First-principles data

| compound | system | functional | remark | initial-state Ga 1s binding-energy shift (relative to its element's mean in the defect-free film) [eV] | initial-state Ga 1s binding-energy shift (relative to the same atom without the defect) [eV] |
|---|---|---|---|---|---|
| amorphous InGaZnO4 | Ga atom (bonded to 5 O; 3.78 Å from the defect) at an O vacancy (charge +2; the missing O was bonded to 2 In and 1 Zn; nearest metals Zn at 2.1 Å, In at 2.2 Å, In at 2.4 Å, Ga at 3.1 Å and Ga at 3.4 Å) | r2SCAN | not checked against measurements; a learned potential made the glass; without the cell's charged background, about 0.2 eV higher per unit of positive charge; with the core hole its sign may differ | 0.02 | 0.14 |